First-principles data

Compound; Space group; System; Method; Result
monoclinic BiAgBaTe3; P21/m, monoclinic; -; HSE06 with spin–orbit coupling; "intrinsic conductivity normalised by the scattering time τ along the axis of highest σ at 300 K 0.00032 ×10¹⁸ per Ω m s; intrinsic conductivity normalised by the scattering time τ along the axis of highest σ at 600 K 0.13 ×10¹⁸ per Ω m s; intrinsic conductivity normalised by the scattering time τ along the axis of highest σ at 900 K 1.1 ×10¹⁸ per Ω m s; undoped conductivity-to-relaxation-time ratio in the second most conductive principal direction at 300 K 7.9e-05 ×10¹⁸ per Ω m s; undoped conductivity-to-relaxation-time ratio in the second most conductive principal direction at 600 K 0.031 ×10¹⁸ per Ω m s; undoped conductivity-to-relaxation-time ratio in the second most conductive principal direction at 900 K 0.24 ×10¹⁸ per Ω m s"
rhombohedral FeNi2SbO6; R3, rhombohedral; -; r2SCAN+U and HSE06; elastic modulus c15 3.7 GPa
monoclinic Ba4GeI4; C2/m, monoclinic; T/K = 300; r2SCAN+rVV10; "a-axis lattice thermal conductivity 0.63 W/mK; b-axis lattice thermal conductivity 1.3 W/mK; κ_lat (c axis) 0.76 W/mK"
monoclinic C12H22CaO14 (calcium D-gluconate); C2, monoclinic; p-type carriers; HSE06 with spin–orbit coupling; "maximum PF/τ at 300 K 6.3 ×10¹⁰ W/(m K² s); maximum PF/τ at 600 K 8.5 ×10¹⁰ W/(m K² s); maximum PF/τ at 900 K 12 ×10¹⁰ W/(m K² s)"
Cr5SnSe8; Cm; -; r²SCAN; "vibrational free energy F_vib at T = 50 K 29 meV per atom; vibrational free energy F_vib at T = 100 K 25 meV per atom; vibrational free energy F_vib at T = 200 K 4 meV per atom; vibrational free energy F_vib at T = 298 K -28 meV per atom; vibrational free energy F_vib at T = 600 K -167 meV per atom; vibrational free energy F_vib at T = 1000 K -412 meV per atom"
hexagonal Ru7Ta; P-6m2, hexagonal; -; r²SCAN; "ωp 5.9 eV; Fermi velocity vF (rms) 0.42 ×10⁶ m/s; density of states at the Fermi level for both spins 1.06 per eV per atom; dimensionless electron–phonon coupling (EPC) strength λ 0.74; transport EPC parameter 0.72; energy below which phonons contribute 50% of the transport coupling constant λtr 21 meV"
tetragonal Bi2Ni4Zr2HfSb2; I-42m, tetragonal; T/K = 300; r²SCAN; "a-axis κph within one 100 nm crystallite 3.9 W/mK; lattice contribution to the thermal conductivity along b within one grain of size 100 nm 3.9 W/mK; κL ∥ c (within one 100 nm grain) 3.8 W/mK"
orthorhombic SnNa2Cs3P3; Cmce, orthorhombic; -; r2SCAN+rVV10; "highest lattice vibrational frequency 313 cm-1; highest Γ-point LO phonon wavenumber 313 cm-1; average phonon frequency 139 cm-1; θD (from mean phonon frequency) 266 K; maximum phonon gap 7 cm-1; zero-point vibrational energy (ZPVE) 25.8 meV per atom"